Simulation summary

## Ca2MgTe3 [Cc]
r2SCAN meta-GGA results
ε(0): 6.6

## AgAuInBS4 [I-4]
PET-MAD-S 1.6 (machine-learned potential) results
formation energy from the elements: -0.40 eV/atom